Crystal; Case; Theory; Remark; Result
(0001) face of ruthenium with atomic oxygen adsorbed in one of every four hcp hollows (2×2 periodicity); "reaction Ru(EtCp)2 → C14H17Ru* + H* (by C-H scission, with the H going to the surface's O; Ru(EtCp)2 = bis(ethylcyclopentadienyl)ruthenium) at a full inhibitor layer of butanethiol (bound by BuSH → C4H9S* + ½ H2; 5.7 per nm²), less one molecule per cell,, 1.76 nm² slab cell, gas phase at 10 Pa"; transition-state theory on rev-vdW-DF2//r2SCAN+rVV10; "not checked against measurements; from a constrained structure, not a true saddle; the final products' energy is unknown; the inhibitors move aside, over an unknown barrier; the reference layer relaxed to a lower form; with estimated vibrations"; "log10 of the site-normalized net reaction rate in s⁻¹ at 150 °C, with competing channels neglected -38.8; log10 of the site-normalized net reaction rate in s⁻¹ at 250 °C, with competing channels neglected -31.6; log10 of the site-normalized net reaction rate in s⁻¹ at 350 °C, with competing channels neglected -26.6"
amorphous SiO2 with 4.1 OH per 100 Å² of surface; "reaction O-H* + Hf(NMe2)4 → O-Hf(NMe2)3* + HNMe2 (Hf(NMe2)4 = tetrakis(dimethylamido)hafnium) at a full inhibitor layer of octylphosphonic acid (bound by OctPO3H2 + OH* → PC8H18O3* + H2O; 4.1 per nm²), less one molecule per cell,, 1.45 nm² slab cell, gas phase at 10 Pa"; transition-state theory on HSE06-D3(BJ)//r2SCAN+rVV10; "not checked against measurements; an unconfirmed saddle; one patch of a glass that a learned potential made; the reference layer relaxed to a lower form; the separated products may be too high; the slab has a lower form; with estimated vibrations"; "log10 of the site-normalized net reaction rate in s⁻¹ at 150 °C, with competing channels neglected -11.4; log10 of the site-normalized net reaction rate in s⁻¹ at 250 °C, with competing channels neglected -9.8; log10 of the site-normalized net reaction rate in s⁻¹ at 350 °C, with competing channels neglected -8.7"
amorphous HfO2 with 6.7 OH per 100 Å² of surface; "reaction O-H* + LaCp3 → O-La(C5H5)2* + CpH (LaCp3 = tris(cyclopentadienyl)lanthanum) at a full inhibitor layer of butanethiol (bound by BuSH + OH* → C4H9S* + H2O; 3.3 per nm²), 1.19 nm² slab cell, gas phase at 10 Pa"; transition-state theory on rev-vdW-DF2//r2SCAN+rVV10; "not checked against measurements; one patch of a glass that a learned potential made; the inhibitors move aside, over an unknown barrier; with estimated vibrations"; "log10 of the site-normalized net reaction rate in s⁻¹ at 150 °C, with competing channels neglected -11.0; log10 of the site-normalized net reaction rate in s⁻¹ at 250 °C, with competing channels neglected -9.4; log10 of the site-normalized net reaction rate in s⁻¹ at 350 °C, with competing channels neglected -8.2"
bare Mo(110); "reaction CHO2* + H2 → HCOOH + H* at a full inhibitor layer of HCOOH (bound by HCOOH → CHO2* + ½ H2; 7.2 per nm²), 1.54 nm² cell, gas at 10 Pa"; transition-state theory on rev-vdW-DF2//r2SCAN+rVV10; "r2SCAN+rVV10 missed its lab check on layers' densities and losses; a lower path may exist; the saddle may be that of another motion"; "log10 of the site-normalized net reaction rate in s⁻¹ at 150 °C, with competing channels neglected -15.2; log10 of the site-normalized net reaction rate in s⁻¹ at 250 °C, with competing channels neglected -11.7; log10 of the site-normalized net reaction rate in s⁻¹ at 350 °C, with competing channels neglected -9.3; log10 of the site-normalized net reaction rate in s⁻¹ at 450 °C, with competing channels neglected -7.6"
NH2/NH-terminated amorphous Si3N4 (4.3 NH2/nm², 4.3 NH/nm²); reaction N-H* + Ru(EtCp)(NC4H4) → N-Ru(NC4H4)* + EtCpH (Ru(EtCp)(NC4H4) = (ethylcyclopentadienyl)(pyrrolyl)ruthenium), 1.16 nm² slab cell, gas phase at 10 Pa; transition-state theory on ωB97M-V//r2SCAN+rVV10; "r2SCAN+rVV10 missed its lab check on sticking probabilities; a structure isn't fully relaxed; its edge-sharing tetrahedra may be unusually reactive; one patch of a glass that a learned potential made; the product can fall back, so it assumes a further step that takes 1 s; the slab has a lower form"; "log10 of the site-normalized net reaction rate in s⁻¹ at 250 °C, with competing channels neglected -23.9; log10 of the site-normalized net reaction rate in s⁻¹ at 350 °C, with competing channels neglected -19.5; log10 of the site-normalized net reaction rate in s⁻¹ at 450 °C, with competing channels neglected -16.2"
amorphous Ta2O5 at an OH density of 4.7 per nm² on which Ru(dmpd)2 has reacted with a surface O-H* to give O-Ru(dmpd)* and Hdmpd; reaction Ru(dmpd)* + H2 → RuH* + Hdmpd, 1.27 nm² slab cell, gas phase at 10 Pa; transition-state theory on HSE06-D3(BJ)//r2SCAN+rVV10; "not checked against measurements; one patch of a glass that a learned potential made; the precursor's own reaction is doubtful; the product can fall back, so it assumes a further step that takes 1 s; the reference surface relaxed to a lower form; the saddle covers only part of the step; the slab has a lower form"; "log10 of the site-normalized net reaction rate in s⁻¹ at 150 °C, with competing channels neglected -9.1; log10 of the site-normalized net reaction rate in s⁻¹ at 250 °C, with competing channels neglected -9.5; log10 of the site-normalized net reaction rate in s⁻¹ at 350 °C, with competing channels neglected -9.8; log10 of the site-normalized net reaction rate in s⁻¹ at 450 °C, with competing channels neglected -10.0"
amorphous Al2O3 with 7.2 OH/nm², functionalized by O-H* + MoO2Br2 → O-MoO2Br* + HBr; reaction MoO2Br* + H2 → MoHO2* + HBr, 1.11 nm² slab cell, gas phase at 10 Pa; transition-state theory on HSE06-D3(BJ)//r2SCAN+rVV10; "not checked against measurements; one patch of a glass that a learned potential made; the slab has a lower form"; "log10 of the site-normalized net reaction rate in s⁻¹ at 150 °C, with competing channels neglected -15.7; log10 of the site-normalized net reaction rate in s⁻¹ at 250 °C, with competing channels neglected -12.2; log10 of the site-normalized net reaction rate in s⁻¹ at 350 °C, with competing channels neglected -9.8; log10 of the site-normalized net reaction rate in s⁻¹ at 450 °C, with competing channels neglected -8.1"
clean Cu(111) surface; "reaction Hf(OiPr)4 → C12H27HfO4* + H* (by C-H scission; Hf(OiPr)4 = tetraisopropoxohafnium) at a full inhibitor layer of acetic acid (bound by AcOH → C2H3O2* + ½ H2; 6.7 per nm²), less one molecule per cell,, 1.48 nm² slab cell, gas phase at 10 Pa"; transition-state theory on optB88-vdW//r2SCAN+rVV10; "not checked against measurements; assumes that the H is carried off; the inhibitors move aside, over an unknown barrier; with estimated vibrations"; "log10 of the site-normalized net reaction rate in s⁻¹ at 150 °C, with competing channels neglected 0.6; log10 of the site-normalized net reaction rate in s⁻¹ at 250 °C, with competing channels neglected -0.2; log10 of the site-normalized net reaction rate in s⁻¹ at 350 °C, with competing channels neglected -0.7"
clean W(110) surface; "reaction [C4H10Si]H* + HfCl4 → [C4H10Si]HfCl3* + HCl at a full inhibitor layer of butylsilane (bound by SiH3(nBu) → SiC4H11* + ½ H2; 4.7 per nm²), less one molecule per cell,, 1.48 nm² slab cell, gas phase at 10 Pa"; transition-state theory on rev-vdW-DF2//r2SCAN+rVV10; "not checked against measurements; from a constrained structure, not a true saddle; the reference layer relaxed to a lower form; the top may be a constrained point on the way into the layer; with estimated vibrations"; "log10 of the site-normalized net reaction rate in s⁻¹ at 150 °C, with competing channels neglected -1.5; log10 of the site-normalized net reaction rate in s⁻¹ at 250 °C, with competing channels neglected -1.4; log10 of the site-normalized net reaction rate in s⁻¹ at 350 °C, with competing channels neglected -1.3"
H/Si(100)-(2×1) at one H per dimer atom; reaction Si-H* + Hf(MeCp)2Me(OMe) → Si-OMe* + HfH(MeCp)2Me (Hf(MeCp)2Me(OMe) = methoxo(methyl)bis(methylcyclopentadienyl)hafnium), 1.18 nm² slab cell, gas phase at 10 Pa; transition-state theory on HSE06-D3(BJ)//r2SCAN+rVV10; "r2SCAN+rVV10 missed its lab check on sticking probabilities; a higher saddle may lie on the way; an unconfirmed saddle; from a constrained structure, not a true saddle"; "log10 of the site-normalized net reaction rate in s⁻¹ at 150 °C, with competing channels neglected -11.8; log10 of the site-normalized net reaction rate in s⁻¹ at 250 °C, with competing channels neglected -10.2; log10 of the site-normalized net reaction rate in s⁻¹ at 350 °C, with competing channels neglected -9.2; log10 of the site-normalized net reaction rate in s⁻¹ at 450 °C, with competing channels neglected -8.4"
Cu2O(100) with 5.6 bridging OH per nm² (a model of copper's native oxide), carrying the product of O-H* + Ru(EtCp)(dmpd) → O-Ru(EtCp)* + Hdmpd; reaction Ru(EtCp)* + H2 → RuH(EtCp)* + H* (with that H on an atom that held the fragment), 1.43 nm² slab cell, gas phase at 10 Pa; transition-state theory on HSE06-D3(BJ)//r2SCAN+rVV10; "not checked against measurements; its electronic state is in doubt; the precursor's own reaction is doubtful; the product can fall back, so it assumes a further step that takes 1 s"; "log10 of the site-normalized net reaction rate in s⁻¹ at 150 °C, with competing channels neglected -8.3; log10 of the site-normalized net reaction rate in s⁻¹ at 250 °C, with competing channels neglected -8.7; log10 of the site-normalized net reaction rate in s⁻¹ at 350 °C, with competing channels neglected -8.9; log10 of the site-normalized net reaction rate in s⁻¹ at 450 °C, with competing channels neglected -9.1"
clean TiN(100); "reaction [C11H19O2]* + Ru(tmm)(CO)3 → [C11H19O2]Ru(tmm)(CO)2* + CO (Ru(tmm)(CO)3 = tricarbonyl(trimethylenemethane)ruthenium) at a full inhibitor layer of 2,2,6,6-tetramethyl-3,5-heptanedione (enol) (bound by Hthd → C11H19O2* + ½ H2; 1.7 per nm²), 1.78 nm² slab cell, gas phase at 10 Pa"; transition-state theory on r2SCAN+rVV10; "not checked against measurements; from a constrained structure, not a true saddle; the final products' energy is unknown; with estimated vibrations"; "log10 of the site-normalized net reaction rate in s⁻¹ at 150 °C, with competing channels neglected -48.1; log10 of the site-normalized net reaction rate in s⁻¹ at 250 °C, with competing channels neglected -39.3; log10 of the site-normalized net reaction rate in s⁻¹ at 350 °C, with competing channels neglected -33.4"
dimerized (100) face of Si0.5Ge0.5 (2×1 reconstruction, every dimer atom singly H-terminated); reaction Ge-H* + MoOCl4 → Ge-MoOCl3* + HCl, 1.22 nm² slab cell, gas phase at 10 Pa; transition-state theory on r2SCAN+rVV10; "this method missed its lab check on sticking probabilities; an electron probably moves on adsorption; one random arrangement of the alloy; with estimated vibrations"; "log10 of the site-normalized net reaction rate in s⁻¹ at 150 °C, with competing channels neglected -0.7; log10 of the site-normalized net reaction rate in s⁻¹ at 250 °C, with competing channels neglected -0.5; log10 of the site-normalized net reaction rate in s⁻¹ at 350 °C, with competing channels neglected -0.4; log10 of the site-normalized net reaction rate in s⁻¹ at 450 °C, with competing channels neglected -0.2"
disordered RuO2/Ru(0001) with 3.8 OH nm⁻², a stand-in for ruthenium's native oxide; "reaction O-H* + Hf(NMe2)4 → O-Hf(NMe2)3* + HNMe2 (Hf(NMe2)4 = tetrakis(dimethylamido)hafnium) at a full inhibitor layer of acetylacetone (enol) (bound by Hacac + OH* → C5H7O2* + H2O; 2.5 per nm²), less one molecule per cell,, 1.57 nm² slab cell, gas phase at 10 Pa"; transition-state theory on rev-vdW-DF2//r2SCAN+rVV10; "not checked against measurements; an unconfirmed saddle; its electronic state is in doubt; one patch of a glass that a learned potential made; other bonds change too; with estimated vibrations"; "log10 of the site-normalized net reaction rate in s⁻¹ at 150 °C, with competing channels neglected 4.1; log10 of the site-normalized net reaction rate in s⁻¹ at 250 °C, with competing channels neglected 3.9; log10 of the site-normalized net reaction rate in s⁻¹ at 350 °C, with competing channels neglected 2.9"
amorphous WO3 with 4.1 OH per nm² (a model of tungsten's native oxide); "reaction C2H5O* + H2 → EtOH + H* at a full inhibitor layer of ethanol (bound by EtOH + OH* → C2H5O* + H2O; 3.4 per nm²), 1.46 nm² cell, gas at 10 Pa"; transition-state theory on r2SCAN+rVV10; "this method missed its lab check on layers' densities and losses; one patch of a glass that a learned potential made; the loss may only thin the layer"; "log10 of the site-normalized net reaction rate in s⁻¹ at 150 °C, with competing channels neglected -20.6; log10 of the site-normalized net reaction rate in s⁻¹ at 250 °C, with competing channels neglected -16.2; log10 of the site-normalized net reaction rate in s⁻¹ at 350 °C, with competing channels neglected -13.2; log10 of the site-normalized net reaction rate in s⁻¹ at 450 °C, with competing channels neglected -11.0"
hydroxylated h-La2O3(0001) with 10.0 OH nm⁻²; "reaction Ru(tmm)(CO)3 → Ru(tmm)(CO)2* + CO (Ru(tmm)(CO)3 = tricarbonyl(trimethylenemethane)ruthenium) at a full inhibitor layer of butanethiol (bound by BuSH + OH* → C4H9S* + H2O; 5.8 per nm²), less one molecule per cell,, 1.20 nm² slab cell, gas phase at 10 Pa"; transition-state theory on r2SCAN+rVV10; "not checked against measurements; from a constrained structure, not a true saddle; the final products' energy is unknown; the slab has a lower form; the surface has many forms, and lower ones may exist; with estimated vibrations"; "log10 of the site-normalized net reaction rate in s⁻¹ at 150 °C, with competing channels neglected -40.5; log10 of the site-normalized net reaction rate in s⁻¹ at 250 °C, with competing channels neglected -33.0; log10 of the site-normalized net reaction rate in s⁻¹ at 350 °C, with competing channels neglected -27.9"